Q: What does SevenNet-0 (machine-learned potential) give for Ca2 Cd1 O6 Se1 (Fm-3m, #225) (remark: without LO-TO splitting)?
A: The highest zone-center phonon is 753 cm⁻¹.

Q: What does DFT (r2SCAN) give for Ce1 In1 Ni2 (Fm-3m, #225) (remark: without LO-TO splitting)?
A: The highest zone-center phonon is 156 cm⁻¹.

Task: estimate the PET-MAD-S 1.6 (machine-learned potential) result for C1 Nb1 O8 Rb3 (Cm, #8) (remark: without LO-TO splitting).
Answer: highest zone-center phonon 1568 cm⁻¹

Task: estimate the DFT-PBEsol result for Hf1 Ir1 Li1 Si1 (F-43m, #216) (remark: without LO-TO splitting).
Answer: highest zone-center phonon 427 cm⁻¹

Q: What does PET-OMat-S (machine-learned potential) give for Al1 Ta4 W5 (P4/mmm, #123) (remark: without LO-TO splitting)?
A: The highest zone-center phonon is 334 cm⁻¹.

Task: estimate the DFT-PBEsol result for Nb2 Ru3 Sn2 (R3m, #160) (remark: without LO-TO splitting).
Answer: highest zone-center phonon 238 cm⁻¹

Task: estimate the DFT (LDA) result for Bi3AlO (Pm-3m) (remark: without LO-TO splitting).
Answer: highest zone-center phonon 208 cm⁻¹

Q: What does DFT-PBEsol give for Tl2CrFCl3 (Immm) (remark: doubtful: it relaxed to a cell whose proportions differ from the given one's by over 8%; without LO-TO splitting)?
A: The highest zone-center phonon is 443 cm⁻¹.

Task: estimate the DFT (r2SCAN) result for Cu1 Sb1 Sr1 (P4/nmm, #129) (remark: doubtful: differences from other cells or methods may come from unequal k-meshes, smearings or other settings; without LO-TO splitting).
Answer: highest zone-center phonon 143 cm⁻¹

Task: estimate the PET-OMAD-S (machine-learned potential) result for ordered Mg0.25Hg0.5Zn0.25Te (Pmm2, #25) (remark: without LO-TO splitting).
Answer: highest zone-center phonon 244 cm⁻¹

Task: estimate the EAM (force field) result for Co1 Mo1 Pd2 (P4/mmm, #123) (remark: without LO-TO splitting).
Answer: highest zone-center phonon 228 cm⁻¹

Q: What does MACE-MPA-0 (machine-learned potential) give for Ge3 Mn1 S4 (Pmmm, #47) (remark: not the ground state; without LO-TO splitting)?
A: The highest zone-center phonon is 240 cm⁻¹.

Q: What does PET-OMat-S (machine-learned potential) give for Fe2 Sn2 Y1 (I4/mmm, #139) (remark: without LO-TO splitting)?
A: The highest zone-center phonon is 218 cm⁻¹.

Task: estimate the PET-OMat-S (machine-learned potential) result for Al12 Ni1 Pt1 (P-1, #2) (remark: without LO-TO splitting).
Answer: highest zone-center phonon 355 cm⁻¹

Q: What does SevenNet-0 (machine-learned potential) give for Al4 Co2 Cu1 (R-3m, #166) (remark: without LO-TO splitting)?
A: The highest zone-center phonon is 296 cm⁻¹.

Q: What does DFT-PBEsol give for Ti3V2C3N2 (I4/mmm) (remark: without LO-TO splitting)?
A: The highest zone-center phonon is 695 cm⁻¹.

Q: What does MACE-MPA-0 (machine-learned potential) give for Al2 Mn1 Sn1 (P6_3/mmc, #194) (remark: without LO-TO splitting)?
A: The highest zone-center phonon is 317 cm⁻¹.

Q: What does MACE-MPA-0 (machine-learned potential) give for In2 N1 Y6 (Fm-3m, #225) (remark: without LO-TO splitting)?
A: The highest zone-center phonon is 329 cm⁻¹.

Q: What does PET-MAD-S 1.6 (machine-learned potential) give for Ge2 Hf1 N8 Si3 (Cc, #9) (remark: without LO-TO splitting)?
A: The highest zone-center phonon is 1026 cm⁻¹.

Q: What does PET-MAD-S 1.6 (machine-learned potential) give for ordered In0.4Al0.6As0.2P0.8 (R3m, #160) (remark: without LO-TO splitting)?
A: The highest zone-center phonon is 455 cm⁻¹.

Task: estimate the DFT (r2SCAN) result for Fe1 O6 Pb2 Ta1 (I4/m, #87) (remark: not the ground state; without LO-TO splitting).
Answer: highest zone-center phonon 810 cm⁻¹

Task: estimate the PET-MAD-S 1.6 (machine-learned potential) result for B3 Ga1 N2 P2 (Pm, #6) (remark: without LO-TO splitting).
Answer: highest zone-center phonon 1290 cm⁻¹

Q: What does PET-OMat-S (machine-learned potential) give for Ca6 Cr2 O1 (Fm-3m, #225) (remark: not the ground state; without LO-TO splitting)?
A: The highest zone-center phonon is 257 cm⁻¹.

Q: What does DFT-PBEsol give for Ga2 Mg1 S2 Se2 (P1, #1) (remark: without LO-TO splitting)?
A: The highest zone-center phonon is 349 cm⁻¹.